Calculated properties

Q: What does r²SCAN give for V3Mn4Ge (space group R-3m) (remark: doubtful)?
A: The formation energy is -0.29 eV/atom.

Task: estimate the r²SCAN+rVV10 result for Yb3PbC (space group Pm-3m).
Answer: reflectance at 589 nm 37.56 %, refractive index at 589 nm 1.434, extinction coefficient at 589 nm 1.806, refractive index at 193 nm 0.962 and extinction coefficient at 193 nm 1.437

Task: estimate the PET-MAD-S 1.6 (machine-learned potential) result for monoclinic WMo₂VO₈ (space group No. 10).
Answer: volume 10.6 Å³/atom

Task: estimate the GGA-PBEsol result for tetragonal Na₃MoO₄ (space group No. 121) (remark: doubtful: the gap is so narrow that the bands may be inverted).
Answer: electron effective mass 1.80 m_e

Task: estimate the GGA-PBEsol result for monoclinic AlScGe₂O₇ (space group No. 5).
Answer: lowest optical phonon at the zone centre (negative if imaginary) 37.84 cm⁻¹

Task: estimate the rev-vdW-DF2 result for Mo3VSe4Te4 (space group Pm) (-4.5% uniaxial strain along [010], other dimensions held).
Answer: density of states within about 0.4 eV of the Fermi level 0.410 states/eV per atom, energy relative to the unstrained cell 19.50 meV/atom and uniaxial stress, positive in tension -6.345 GPa

Task: estimate the WC result for orthorhombic Cu₂GeS₂Te (space group No. 44).
Answer: volume 20.9 Å³/atom

Q: What does SevenNet-0 (machine-learned potential) give for rhombohedral Nb₂V₃Fe (space group No. 166)?
A: The formation energy is -0.14 eV/atom.